{"compound": "Ag2CdSnSe3S", "space_group": "Cm", "method": "Meep, on r²SCAN with the gap of HSE06", "polarization extinction ratio (PER) of the wire grid at 365 nm [dB]": 7.5, "transmittance of the wire-grid polariser at a wavelength of 365 nm [%]": 82}
{"compound": "VPd₆Al", "space_group": "P4/mmm, tetragonal", "system": "gap: HSE06, wavelength: 365, period: 100, width: 30, height: 150", "method": "Meep, on PBEsol", "polarization extinction ratio (PER) of the wire grid at 365 nm [dB]": 28.5, "transmittance of the wire-grid polariser at a wavelength of 365 nm [%]": 71}
{"compound": "MgB₄ (magnesium tetraboride)", "space_group": "Pnma, orthorhombic", "method": "Meep, on r²SCAN with the gap of HSE06", "polarization extinction ratio (PER) of the wire grid at 365 nm [dB]": 14.9, "transmittance of the wire-grid polariser at a wavelength of 365 nm [%]": 75}
{"compound": "Cu₂₂Si₇", "space_group": "Fm-3m, cubic", "method": "Meep, on r²SCAN", "polarization extinction ratio (PER) of the wire grid at 365 nm [dB]": 32.4, "transmittance of the wire-grid polariser at a wavelength of 365 nm [%]": 66}
{"compound": "Cd2Mn3O8", "space_group": "C2/m", "method": "Meep, on r²SCAN+U with the gap of HSE06", "polarization extinction ratio (PER) of the wire grid at 365 nm [dB]": 2.0, "transmittance of the wire-grid polariser at a wavelength of 365 nm [%]": 94}
{"compound": "CaHfPt2", "space_group": "Fm-3m", "method": "Meep, on r²SCAN", "polarization extinction ratio (PER) of the wire grid at 365 nm [dB]": 12.3, "transmittance of the wire-grid polariser at a wavelength of 365 nm [%]": 68}
{"compound": "double perovskite LiLa₂RuO₆", "system": "gap: own, wavelength: 365, period: 100, width: 30, height: 150", "method": "Meep, on r²SCAN", "polarization extinction ratio (PER) of the wire grid at 365 nm [dB]": 8.8, "transmittance of the wire-grid polariser at a wavelength of 365 nm [%]": 75}
{"compound": "Heusler HoCu₂In", "method": "Meep, on r²SCAN+rVV10", "polarization extinction ratio (PER) of the wire grid at 365 nm [dB]": 27.1, "transmittance of the wire-grid polariser at a wavelength of 365 nm [%]": 65}
{"compound": "C40 VSi2", "space_group": "P6422", "system": "gap: HSE06, wavelength: 365, period: 100, width: 30, height: 150", "method": "Meep, on r²SCAN", "polarization extinction ratio (PER) of the wire grid at 365 nm [dB]": 37.5, "transmittance of the wire-grid polariser at a wavelength of 365 nm [%]": 60}
{"compound": "NaZn₃V₄O₁₂", "space_group": "R-3, rhombohedral", "system": "gap: own, wavelength: 365, period: 100, width: 30, height: 150", "method": "Meep, on r²SCAN+U", "polarization extinction ratio (PER) of the wire grid at 365 nm [dB]": 19.9, "transmittance of the wire-grid polariser at a wavelength of 365 nm [%]": 68}
{"compound": "Y₃Ir₃Al", "space_group": "Cmcm, orthorhombic", "method": "Meep, on r²SCAN", "polarization extinction ratio (PER) of the wire grid at 365 nm [dB]": 29.0, "transmittance of the wire-grid polariser at a wavelength of 365 nm [%]": 65}
{"compound": "CuAlTe₂ (copper aluminum ditelluride)", "space_group": "I-42d, tetragonal", "method": "Meep, on r²SCAN+rVV10 with the gap of HSE06", "polarization extinction ratio (PER) of the wire grid at 365 nm [dB]": 20.9, "transmittance of the wire-grid polariser at a wavelength of 365 nm [%]": 69}